crystal  symmetry  system  theory  remark  result
low-density non-crystalline InGaZnO4 (mass density 4.75 g/cm³)  -  interstitial H (charge +1)  r²SCAN  not checked against measurements; a learned potential made the glass; with the core hole its sign may differ; some sites aren't minima in HSE06; some sites include a lasting rearrangement of the glass  scatter (1σ) of the initial-state O 1s binding-energy shift among 33 sites, each averaged over the non-hydroxyl O within 4 Å of the defect, relative to the same atoms without it 0.12 eV
HfO2  Pca21  Al on Hf's site next to N on O's site, charge -1, spin 1/2, on the O site with 3 Hf at a mean 2.10 Å, about C1 symmetry  r²SCAN on HSE06 geometries  the electron may be partly the host's own  integrated spin density summed over all Al sites -0.01 electrons; integrated spin density summed over all Hf sites -0.01 electrons; integrated spin density summed over all N sites 0.85 electrons; integrated spin density summed over all O sites 0.16 electrons
ZB InP  -  phosphorus antisite on the indium site complexed with a phosphorus antisite on the indium site (PIn–PIn), charge +1, spin 1/2, about C1 symmetry, nucleus: P with 3 P at 2.18 to 2.26 Å, part of the defect, 2.63 Å from the atom with the most spin  HSE06  this charge is never the stable one; the isotropic part lacks core polarization  weakest principal phosphorus-31 hyperfine coupling 1661 MHz; median-magnitude eigenvalue of A(³¹P) 1670 MHz; ³¹P A-tensor principal component of greatest magnitude 1861 MHz
amorphous In-Ga-Zn oxide (In:Ga:Zn = 1:4:1)  -  O atom (bonded to 2 In and 2 Ga; to 1 In and 2 Ga without the defect; 3.45 Å from the defect) at an O vacancy (charge +2; the missing O was bonded to 1 In and 2 Ga; nearest metals Ga at 2.6 Å, In at 2.6 Å, Ga at 2.8 Å, Ga at 3.0 Å and Ga at 3.2 Å)  HSE06 on r²SCAN geometries  such values missed their lab check; a learned potential made the glass  nuclear quadrupole coupling constant C_Q of ¹⁷O -2.54 MHz